compound, case, theory, remark, vapour pressure at 25 °C expressed as log₁₀(p/Pa), vapour pressure at 75 °C expressed as log₁₀(p/Pa), vapour pressure at 125 °C expressed as log₁₀(p/Pa), vapour pressure at 175 °C expressed as log₁₀(p/Pa), equilibrium sublimation temperature at p = 1 Torr [K]
"solid Hf(C5H4SiMe3)(C7H7) (C5H4SiMe3 has SMILES C[Si](C)(C)c1cc[cH-]c1, C7H7 has SMILES C1=CC=C[CH-]C=C1)", "molecular crystal, space group P21/c, Z = 4 in the primitive cell, hypothetical structure based on the Zr analogue", r2SCAN-D4//rev-vdW-DF2, "the same calculation in rev-vdW-DF2 missed its lab check on differences between like compounds; melting and decomposition are ignored; this method overstates metal-organics' vapor pressures, on average over tenfold", -0.4, 2.1, 3.9, 5.3, 349